Relaxed structures from a DFT study of these cases:
- a layer of atomic F on the Si-terminated NiSi2(111) surface; 5.9 F atoms/nm²
- subsurface interstitial F under the Si-terminated NiSi2(111) surface
- inward diffusion of F at the Si-terminated NiSi2(111) surface
- outward diffusion of F at the Si-terminated NiSi2(111) surface
- the transition state for diffusion of F into the Si-terminated NiSi2(111) surface

They can include metastable forms, forms that only their symmetry keeps from distorting, and reference structures, such as a clean host or a free molecule. Many lattices were held, and may come from another functional. Learned potentials proposed many of the starting structures, and made any amorphous part.

A slab (3 F, 16 Ni and 32 Si atoms), relaxed in rev-vdW-DF2 with the first 16 atoms held:
51
Lattice="7.6835 0 0 -3.8417 6.6541 0 0 0 24.5" pbc="T T F"
Si 0 2.218 5.5
Si 3.842 2.218 5.5
Si -1.921 5.545 5.5
Si 1.921 5.545 5.5
Ni 1.921 1.109 6.284
Ni 5.763 1.109 6.284
Ni 0 4.436 6.284
Ni 3.842 4.436 6.284
Si 0 0 7.068
Si 3.842 0 7.068
Si -1.921 3.327 7.068
Si 1.921 3.327 7.068
Si 1.921 1.109 8.637
Si 5.763 1.109 8.637
Si 0 4.436 8.637
Si 3.842 4.436 8.637
Ni -1.921 3.327 9.406
Ni 1.921 3.329 9.418
Ni 0.002 6.653 9.418
Ni 3.84 6.653 9.418
Si -0.002 2.219 10.217
Si 3.844 2.219 10.217
Si -1.921 5.542 10.217
Si 1.921 5.545 10.219
Si -1.921 3.327 11.789
Si 1.921 3.33 11.802
Si 0.002 6.653 11.802
Si 3.839 6.653 11.802
Ni 0.002 2.217 12.544
Ni 3.84 2.217 12.544
Ni -1.921 5.547 12.544
Ni 1.921 5.545 12.554
Si 1.921 1.109 13.359
Si 5.762 1.109 13.368
Si 0 4.436 13.368
Si 3.841 4.436 13.368
Si -0.003 2.22 14.993
Si 3.844 2.22 14.993
Si -1.921 5.542 14.993
Si 1.921 5.545 15.047
Ni 1.921 1.109 15.62
Ni 5.762 1.113 15.645
Ni -0.003 4.434 15.645
Ni 3.845 4.434 15.645
Si 0.011 0.007 16.534
Si 3.83 0.007 16.534
Si -1.921 3.327 16.488
Si 1.92 3.314 16.534
F 1.921 3.34 18.158
F 0.012 6.648 18.158
F 3.83 6.648 18.158

A slab (3 F, 16 Ni and 32 Si atoms), relaxed in rev-vdW-DF2 with the first 16 atoms held:
51
Lattice="7.6835 0 0 -3.8417 6.6541 0 0 0 24.5" pbc="T T F"
Si 0 2.218 5.5
Si 3.842 2.218 5.5
Si -1.921 5.545 5.5
Si 1.921 5.545 5.5
Ni 1.921 1.109 6.284
Ni 5.763 1.109 6.284
Ni 0 4.436 6.284
Ni 3.842 4.436 6.284
Si 0 0 7.068
Si 3.842 0 7.068
Si -1.921 3.327 7.068
Si 1.921 3.327 7.068
Si 1.921 1.109 8.637
Si 5.763 1.109 8.637
Si 0 4.436 8.637
Si 3.842 4.436 8.637
Ni 1.938 3.337 9.449
Ni 5.744 3.337 9.394
Ni -0.012 6.647 9.445
Ni 3.841 6.632 9.394
Si -0.013 2.211 10.131
Si 3.863 2.21 10.262
Si -1.946 5.53 10.26
Si 1.925 5.568 10.262
Si 0.025 0.039 11.762
Si -1.875 3.328 11.761
Si 2.058 3.406 11.829
Si -0.031 6.636 11.8
Ni 0.188 2.326 12.336
Ni 3.926 2.21 12.628
Ni -1.924 5.541 12.598
Ni 1.957 5.622 12.628
Si 1.941 1.13 13.384
Si 0.03 4.442 13.385
Si 3.845 4.437 13.405
Si 5.33 0.859 13.762
F -0.837 1.737 13.974
Si -2.038 5.476 15
Si 3.715 2.127 15.179
Si 1.78 5.479 15.18
Ni 1.768 1.018 15.707
Ni -0.154 4.348 15.708
Ni 3.721 4.365 15.699
Si -0.184 2.111 15.788
Ni 5.5 0.957 16.17
Si 1.845 3.282 16.586
Si 5.548 3.317 16.674
Si -0.284 6.49 16.742
Si 3.726 6.473 16.673
F 1.916 3.318 18.213
F -0.576 6.326 18.338

A slab (3 F, 16 Ni and 32 Si atoms), relaxed in rev-vdW-DF2 with the first 16 atoms held:
51
Lattice="7.6835 0 0 -3.8417 6.6541 0 0 0 24.5" pbc="T T F"
Si 0 2.218 5.5
Si 3.842 2.218 5.5
Si -1.921 5.545 5.5
Si 1.921 5.545 5.5
Ni 1.921 1.109 6.284
Ni 5.763 1.109 6.284
Ni 0 4.436 6.284
Ni 3.842 4.436 6.284
Si 0 0 7.068
Si 3.842 0 7.068
Si -1.921 3.327 7.068
Si 1.921 3.327 7.068
Si 1.921 1.109 8.637
Si 5.763 1.109 8.637
Si 0 4.436 8.637
Si 3.842 4.436 8.637
Ni 0.001 0 9.403
Ni 3.841 0.001 9.411
Ni -1.921 3.327 9.43
Ni 1.922 3.326 9.411
Si 0.006 2.213 10.24
Si 3.836 2.215 10.24
Si 1.923 5.546 10.217
Si -1.922 5.553 10.24
Si 3.841 0.002 11.797
Si 1.923 3.326 11.797
Si 5.759 3.325 11.804
Si 3.839 6.652 11.788
Ni 1.918 5.544 12.539
Ni 0.025 2.203 12.567
Ni 3.814 2.202 12.57
Ni -1.921 5.575 12.567
Si 1.924 1.111 13.435
Si 5.761 1.083 13.396
Si 0.022 4.449 13.395
Si 3.818 4.448 13.396
F 5.754 3.322 14.394
Si 0.074 2.177 15.02
Si 1.925 5.548 14.98
Si -1.919 5.63 15.02
Si 3.766 2.174 15.076
Ni 5.761 1.035 15.736
Ni 0.068 4.476 15.716
Ni 3.777 4.472 15.736
Ni 1.915 1.106 15.772
Si -1.911 3.333 16.301
Si 3.832 6.649 16.542
Si 1.914 3.344 16.642
Si 0.011 6.64 16.642
F 3.84 0.031 18.271
F 1.948 3.311 18.27

A slab (3 F, 16 Ni and 32 Si atoms), relaxed in rev-vdW-DF2 with the first 16 atoms held:
51
Lattice="7.6835 0 0 -3.8417 6.6541 0 0 0 24.5" pbc="T T F"
Si 0 2.218 5.5
Si 3.842 2.218 5.5
Si -1.921 5.545 5.5
Si 1.921 5.545 5.5
Ni 1.921 1.109 6.284
Ni 5.763 1.109 6.284
Ni 0 4.436 6.284
Ni 3.842 4.436 6.284
Si 0 0 7.068
Si 3.842 0 7.068
Si -1.921 3.327 7.068
Si 1.921 3.327 7.068
Si 1.921 1.109 8.637
Si 5.763 1.109 8.637
Si 0 4.436 8.637
Si 3.842 4.436 8.637
Ni -1.906 3.336 9.399
Ni -3.832 6.649 9.442
Ni 0.005 6.631 9.391
Ni 1.904 3.338 9.453
Si 3.853 2.209 10.132
Si -0.023 2.213 10.265
Si -1.894 5.533 10.251
Si 1.922 5.568 10.267
Si 3.839 0.042 11.754
Si 5.709 3.33 11.771
Si 1.793 3.407 11.831
Si -3.799 6.642 11.798
Ni 3.662 2.322 12.338
Ni -0.09 2.22 12.629
Ni -1.896 5.558 12.583
Ni 1.912 5.623 12.644
Si 1.901 1.15 13.382
Si 3.844 4.441 13.373
Si 0.008 4.457 13.401
Si 6.176 0.89 13.737
F 4.602 1.658 14.024
Si -1.799 5.52 14.983
Si 0.137 2.183 15.126
Si 2.106 5.515 15.196
Ni 2.068 1.067 15.72
Ni 0.146 4.427 15.693
Ni 4.029 4.376 15.711
Si 4.031 2.157 15.836
Ni 6.04 1.019 16.153
Si 1.984 3.325 16.605
Si -1.666 3.374 16.646
Si -3.557 6.541 16.66
Si 0.099 6.51 16.666
F 1.998 3.405 18.233
F -0.012 6.474 18.29

A slab (3 F, 16 Ni and 32 Si atoms), relaxed in rev-vdW-DF2 with the first 16 atoms held:
51
Lattice="7.6835 0 0 -3.8417 6.6541 0 0 0 24.5" pbc="T T F"
Si 0 2.218 5.5
Si 3.842 2.218 5.5
Si -1.921 5.545 5.5
Si 1.921 5.545 5.5
Ni 1.921 1.109 6.284
Ni 5.763 1.109 6.284
Ni 0 4.436 6.284
Ni 3.842 4.436 6.284
Si 0 0 7.068
Si 3.842 0 7.068
Si -1.921 3.327 7.068
Si 1.921 3.327 7.068
Si 1.921 1.109 8.637
Si 5.763 1.109 8.637
Si 0 4.436 8.637
Si 3.842 4.436 8.637
Ni 7.681 0.002 9.419
Ni 1.91 3.348 9.44
Ni 5.768 3.294 9.377
Ni -0.019 6.653 9.478
Si 0.028 2.191 10.235
Si 3.831 2.319 10.255
Si -1.958 5.484 10.28
Si 1.948 5.552 10.254
Si 4.184 0.348 11.683
Si -1.767 3.252 11.688
Si 1.893 3.431 11.813
Si 3.747 6.583 11.856
F 2.654 0.342 12.633
Ni 0.034 2.151 12.588
Ni 3.955 2.6 12.64
Ni -2.267 5.146 12.632
Ni 1.719 5.589 12.687
Si -0.166 4.405 13.431
Si 5.736 1.216 13.466
Si 1.937 1.677 13.625
Si 3.57 4.596 13.672
Si -2.128 5.56 15.047
Si -0.124 2.333 15.108
Si 3.785 2.328 15.167
Si 1.764 5.631 15.159
Ni 1.805 1.161 15.745
Ni 5.68 1.198 15.746
Ni -0.157 4.53 15.753
Ni 3.655 4.49 15.944
Si 3.706 0.077 16.604
Si 7.576 0.083 16.563
Si 5.643 3.442 16.618
Si 1.735 3.379 16.691
F 3.831 0.123 18.227
F 1.609 3.345 18.313

A slab (3 F, 16 Ni and 32 Si atoms), relaxed in rev-vdW-DF2 with the first 16 atoms held:
51
Lattice="7.6835 0 0 -3.8417 6.6541 0 0 0 24.5" pbc="T T F"
Si 0 2.218 5.5
Si 3.842 2.218 5.5
Si -1.921 5.545 5.5
Si 1.921 5.545 5.5
Ni 1.921 1.109 6.284
Ni 5.763 1.109 6.284
Ni 0 4.436 6.284
Ni 3.842 4.436 6.284
Si 0 0 7.068
Si 3.842 0 7.068
Si -1.921 3.327 7.068
Si 1.921 3.327 7.068
Si 1.921 1.109 8.637
Si 5.763 1.109 8.637
Si 0 4.436 8.637
Si 3.842 4.436 8.637
Ni 7.607 0.044 9.326
Ni -1.894 3.309 9.51
Ni 1.953 3.312 9.46
Ni 0.025 6.641 9.513
Si -1.91 5.537 9.801
Si 0.069 2.229 10.297
Si 3.897 2.189 10.343
Si 1.938 5.481 10.297
F -2.578 5.872 11.437
Si 7.405 0.15 11.699
Si 2.096 3.234 11.884
Si -1.712 3.221 11.993
Si 0.183 6.546 11.986
Ni 0.239 2.054 12.712
Ni 3.993 2.147 12.723
Ni 2.157 5.426 12.727
Ni -1.514 5.319 13.086
Si 5.88 1.041 13.543
Si 2.12 0.966 13.637
Si 0.34 4.23 13.58
Si 4.049 4.343 13.656
Si 0.144 2.11 15.149
Si 3.935 2.165 15.179
Si 2.068 5.443 15.198
Si -1.805 5.464 15.327
Ni 5.878 1.027 15.806
Ni 2.042 1.049 15.935
Ni 0.145 4.321 15.857
Ni 3.948 4.348 15.969
Si -1.769 3.213 16.655
Si -3.722 6.59 16.671
Si 0.152 6.565 16.701
Si 2.038 3.239 16.804
F 0.257 6.521 18.326
F 2.025 3.286 18.432

A slab (3 F, 16 Ni and 32 Si atoms), relaxed in rev-vdW-DF2 with the first 16 atoms held:
51
Lattice="7.6835 0 0 -3.8417 6.6541 0 0 0 24.5" pbc="T T F"
Si 0 2.218 5.5
Si 3.842 2.218 5.5
Si -1.921 5.545 5.5
Si 1.921 5.545 5.5
Ni 1.921 1.109 6.284
Ni 5.763 1.109 6.284
Ni 0 4.436 6.284
Ni 3.842 4.436 6.284
Si 0 0 7.068
Si 3.842 0 7.068
Si -1.921 3.327 7.068
Si 1.921 3.327 7.068
Si 1.921 1.109 8.637
Si 5.763 1.109 8.637
Si 0 4.436 8.637
Si 3.842 4.436 8.637
Ni 5.759 3.325 9.407
Ni 1.922 3.373 9.406
Ni 0.041 6.632 9.406
Ni 3.804 6.632 9.405
Si -0.016 2.228 10.243
Si 3.857 2.227 10.247
Si -1.92 5.526 10.243
Si 1.923 5.546 10.268
F 1.931 1.115 10.937
Si -1.92 3.328 11.805
Si 1.928 3.35 11.836
Si 0.023 6.649 11.836
Si 3.828 6.646 11.833
Ni -0.022 2.24 12.62
Ni 3.875 2.237 12.633
Ni -1.912 5.515 12.62
Ni 1.922 5.546 12.637
Si 1.929 1.114 13.432
Si 5.77 1.112 13.429
Si 0.006 4.44 13.43
Si 3.847 4.441 13.429
Si -0.002 2.227 15.013
Si -1.915 5.539 15.013
Si 3.859 2.229 15.052
Si 1.931 5.551 15.069
Ni 1.928 1.113 15.711
Ni 5.775 1.113 15.73
Ni 0.009 4.441 15.72
Ni 3.851 4.445 15.73
Si 0.022 0.013 16.513
Si -1.903 3.338 16.521
Si 3.847 0.006 16.582
Si 1.929 3.329 16.582
F 3.884 0.023 18.21
F 1.962 3.351 18.21

A slab (3 F, 16 Ni and 32 Si atoms), relaxed in rev-vdW-DF2 with the first 16 atoms held:
51
Lattice="7.6835 0 0 -3.8417 6.6541 0 0 0 24.5" pbc="T T F"
Si 0 2.218 5.5
Si 3.842 2.218 5.5
Si -1.921 5.545 5.5
Si 1.921 5.545 5.5
Ni 1.921 1.109 6.284
Ni 5.763 1.109 6.284
Ni 0 4.436 6.284
Ni 3.842 4.436 6.284
Si 0 0 7.068
Si 3.842 0 7.068
Si -1.921 3.327 7.068
Si 1.921 3.327 7.068
Si 1.921 1.109 8.637
Si 5.763 1.109 8.637
Si 0 4.436 8.637
Si 3.842 4.436 8.637
Ni 1.925 3.332 9.423
Ni 5.759 3.33 9.411
Ni -3.837 6.653 9.417
Ni -0.003 6.652 9.421
Si -0.002 2.223 10.218
Si 3.844 2.217 10.222
Si -1.921 5.544 10.237
Si 1.924 5.553 10.22
Si 0.005 0.02 11.792
Si 3.841 0.003 11.798
Si 1.926 3.347 11.794
Si 5.752 3.339 11.782
Ni -0.006 2.253 12.546
Ni 3.841 2.216 12.561
Ni -1.922 5.555 12.591
Ni 1.93 5.578 12.553
Si 1.91 1.136 13.348
Si 5.767 1.15 13.377
Si 3.832 4.429 13.381
Si 0.015 4.456 13.389
Si 1.935 5.607 14.928
Si 0.03 2.234 14.966
Si 3.794 2.221 15.012
Si -1.929 5.468 14.997
Ni 1.899 1.003 15.585
Ni 5.758 1.146 15.657
Ni 0.061 4.439 15.695
Ni 3.785 4.413 15.699
Si 3.85 0.008 16.447
Si 3.813 6.641 16.431
Si -1.901 3.334 16.465
Si 1.911 3.894 17.026
F 1.888 2.411 17.736
F 3.743 0.13 18.061
F 1.97 4.828 18.358

A slab (3 F, 16 Ni and 32 Si atoms), relaxed in rev-vdW-DF2 with the first 16 atoms held:
51
Lattice="7.6835 0 0 -3.8417 6.6541 0 0 0 24.5" pbc="T T F"
Si 0 2.218 5.5
Si 3.842 2.218 5.5
Si -1.921 5.545 5.5
Si 1.921 5.545 5.5
Ni 1.921 1.109 6.284
Ni 5.763 1.109 6.284
Ni 0 4.436 6.284
Ni 3.842 4.436 6.284
Si 0 0 7.068
Si 3.842 0 7.068
Si -1.921 3.327 7.068
Si 1.921 3.327 7.068
Si 1.921 1.109 8.637
Si 5.763 1.109 8.637
Si 0 4.436 8.637
Si 3.842 4.436 8.637
Ni 0.001 0.004 9.416
Ni 3.848 0.001 9.422
Ni 1.917 3.325 9.42
Ni 5.764 3.322 9.413
Si -0.001 2.218 10.238
Si 3.841 2.22 10.222
Si -1.918 5.54 10.218
Si 1.93 5.544 10.219
Si -1.913 3.314 11.783
Si 1.924 3.327 11.797
Si -3.821 6.653 11.791
Si 0.02 6.651 11.792
Ni -1.895 5.526 12.545
Ni 0.011 2.214 12.593
Ni 3.841 2.22 12.561
Ni 1.955 5.54 12.551
Si 1.941 1.089 13.352
Si 5.753 1.107 13.38
Si 0.026 4.441 13.387
Si 3.879 4.422 13.376
Si 1.979 5.527 14.926
Si -0.07 2.248 14.999
Si 3.82 2.177 15.007
Si -1.894 5.561 14.961
Ni 1.819 1.142 15.592
Ni 5.711 1.071 15.698
Ni 3.87 4.414 15.658
Ni 0.032 4.488 15.691
Si 1.928 3.334 16.446
Si 3.808 6.635 16.428
Si -1.904 3.342 16.464
Si 0.474 6.365 17.019
F 3.004 0.439 17.7
F 1.967 3.187 18.061
F 1.289 5.965 18.37

A slab (3 F, 16 Ni and 32 Si atoms), relaxed in rev-vdW-DF2 with the first 16 atoms held:
51
Lattice="7.6835 0 0 -3.8417 6.6541 0 0 0 24.5" pbc="T T F"
Si 0 2.218 5.5
Si 3.842 2.218 5.5
Si -1.921 5.545 5.5
Si 1.921 5.545 5.5
Ni 1.921 1.109 6.284
Ni 5.763 1.109 6.284
Ni 0 4.436 6.284
Ni 3.842 4.436 6.284
Si 0 0 7.068
Si 3.842 0 7.068
Si -1.921 3.327 7.068
Si 1.921 3.327 7.068
Si 1.921 1.109 8.637
Si 5.763 1.109 8.637
Si 0 4.436 8.637
Si 3.842 4.436 8.637
Ni 3.843 0.001 9.421
Ni 1.924 3.329 9.418
Ni 5.761 3.327 9.409
Ni 3.841 6.653 9.408
Si -0.002 2.217 10.222
Si 3.844 2.224 10.236
Si -1.925 5.544 10.235
Si 1.926 5.545 10.237
Si 3.846 0.004 11.8
Si 7.68 0.001 11.794
Si 1.921 3.329 11.803
Si 5.758 3.329 11.794
Ni -0.003 2.22 12.548
Ni 3.838 2.248 12.567
Ni -1.943 5.538 12.561
Ni 1.944 5.528 12.569
Si 1.911 1.121 13.395
Si 5.771 1.116 13.396
Si 0.001 4.427 13.394
Si 3.844 4.437 13.417
F -0.015 6.65 14.279
Si -0.009 2.216 14.959
Si -1.938 5.537 15.013
Si 3.838 2.249 15.058
Si 1.945 5.53 15.058
Ni 1.869 1.143 15.722
Ni 5.801 1.133 15.738
Ni 0.001 4.38 15.722
Ni 3.849 4.443 15.733
Si 0.007 0.005 16.506
Si -1.914 3.335 16.503
Si 1.927 3.335 16.596
Si -0.005 6.651 16.587
F 3.856 0.005 18.217
F 1.995 3.373 18.223

A slab (3 F, 16 Ni and 32 Si atoms), relaxed in rev-vdW-DF2 with the first 16 atoms held:
51
Lattice="7.6835 0 0 -3.8417 6.6541 0 0 0 24.5" pbc="T T F"
Si 0 2.218 5.5
Si 3.842 2.218 5.5
Si -1.921 5.545 5.5
Si 1.921 5.545 5.5
Ni 1.921 1.109 6.284
Ni 5.763 1.109 6.284
Ni 0 4.436 6.284
Ni 3.842 4.436 6.284
Si 0 0 7.068
Si 3.842 0 7.068
Si -1.921 3.327 7.068
Si 1.921 3.327 7.068
Si 1.921 1.109 8.637
Si 5.763 1.109 8.637
Si 0 4.436 8.637
Si 3.842 4.436 8.637
Ni 3.862 0.013 9.426
Ni 1.922 3.327 9.447
Ni 5.755 3.32 9.4
Ni 3.832 6.646 9.391
Si -0.01 2.208 10.207
Si -1.914 5.549 10.175
Si 3.845 2.23 10.272
Si 1.929 5.543 10.268
Si 3.867 0.024 11.809
Si 1.898 3.325 11.842
Si -1.938 3.359 11.785
Si 3.844 6.629 11.765
Ni -1.903 5.571 12.43
Ni -0.073 2.175 12.508
Ni 3.834 2.281 12.627
Ni 1.95 5.529 12.626
Si 5.717 1.089 13.397
Si 1.895 1.162 13.38
Si 0.024 4.375 13.393
Si 3.974 4.549 13.446
F -0.625 6.323 14.58
Si -0.012 2.126 14.843
Si 3.969 2.429 15.017
Si 2.119 5.529 15.083
Ni 5.788 1.095 15.736
Ni 0.375 4.11 15.78
Ni 4.219 4.629 15.758
Ni 1.95 1.585 15.889
Si -1.442 5.692 15.99
Si 0.116 0.179 16.484
Si -1.686 3.267 16.489
Si 2.361 3.623 16.815
Si 3.938 0.577 16.936
F 2.519 3.875 18.417
F 3.955 0.732 18.549

A slab (3 F, 16 Ni and 32 Si atoms), relaxed in rev-vdW-DF2 with the first 16 atoms held:
51
Lattice="7.6835 0 0 -3.8417 6.6541 0 0 0 24.5" pbc="T T F"
Si 0 2.218 5.5
Si 3.842 2.218 5.5
Si -1.921 5.545 5.5
Si 1.921 5.545 5.5
Ni 1.921 1.109 6.284
Ni 5.763 1.109 6.284
Ni 0 4.436 6.284
Ni 3.842 4.436 6.284
Si 0 0 7.068
Si 3.842 0 7.068
Si -1.921 3.327 7.068
Si 1.921 3.327 7.068
Si 1.921 1.109 8.637
Si 5.763 1.109 8.637
Si 0 4.436 8.637
Si 3.842 4.436 8.637
Ni -0.001 0.042 9.406
Ni 3.845 0.001 9.408
Ni -1.885 3.305 9.406
Ni 1.886 3.306 9.407
Si 3.842 2.2 10.244
Si -1.907 5.553 10.244
Si 1.908 5.553 10.245
Si 0 2.219 10.265
F 3.842 4.437 10.986
Si -0.003 0.019 11.832
Si 3.844 0.002 11.808
Si -1.907 3.316 11.832
Si 1.908 3.321 11.831
Ni 0.002 2.22 12.622
Ni 3.839 2.181 12.633
Ni -1.887 5.565 12.623
Ni 1.887 5.563 12.634
Si 1.92 1.112 13.423
Si 5.767 1.112 13.422
Si 0.002 4.435 13.424
Si 3.841 4.436 13.432
Si -0.005 2.216 15.02
Si -1.92 5.546 15.015
Si 3.841 2.212 15.052
Si 1.915 5.548 15.053
Ni 1.914 1.109 15.712
Ni 5.766 1.112 15.722
Ni -0.004 4.431 15.713
Ni 3.842 4.437 15.722
Si 0.009 0.006 16.51
Si -1.912 3.333 16.512
Si 3.839 0 16.561
Si 1.917 3.325 16.579
F 3.877 0.021 18.189
F 1.951 3.345 18.208

A slab (3 F, 16 Ni and 32 Si atoms), relaxed in rev-vdW-DF2 with the first 16 atoms held:
51
Lattice="7.6835 0 0 -3.8417 6.6541 0 0 0 24.5" pbc="T T F"
Si 0 2.218 5.5
Si 3.842 2.218 5.5
Si -1.921 5.545 5.5
Si 1.921 5.545 5.5
Ni 1.921 1.109 6.284
Ni 5.763 1.109 6.284
Ni 0 4.436 6.284
Ni 3.842 4.436 6.284
Si 0 0 7.068
Si 3.842 0 7.068
Si -1.921 3.327 7.068
Si 1.921 3.327 7.068
Si 1.921 1.109 8.637
Si 5.763 1.109 8.637
Si 0 4.436 8.637
Si 3.842 4.436 8.637
Ni 3.867 0.015 9.379
Ni 1.912 3.311 9.436
Ni 5.761 3.327 9.417
Ni -3.828 6.636 9.476
Si -0.017 2.242 10.249
Si 3.852 2.254 10.227
Si -1.849 5.542 10.294
Si 1.84 5.482 10.257
Si 7.199 0.127 11.676
Si 3.837 0.173 11.692
Si 1.864 3.256 11.807
Si -1.814 3.309 11.858
Ni 3.901 2.287 12.574
Ni 0.063 2.036 12.652
Ni -1.39 5.464 12.672
Ni 1.54 5.454 12.65
F 4.147 5.516 12.673
Si 2.042 1.01 13.442
Si 5.686 1.036 13.464
Si 3.377 4.161 13.618
Si 0.008 4.11 13.666
Si -0.009 1.996 15.089
Si -1.843 5.336 15.077
Si 3.802 2.037 15.153
Si 1.858 5.387 15.175
Ni 1.91 0.915 15.767
Ni 5.721 0.944 15.752
Ni 3.86 4.282 15.751
Ni 0.043 4.191 15.92
Si 3.842 6.49 16.533
Si 5.77 3.147 16.567
Si -0.038 6.461 16.639
Si 1.964 3.11 16.721
F 2.171 3.096 18.337
F -0.008 6.503 18.266
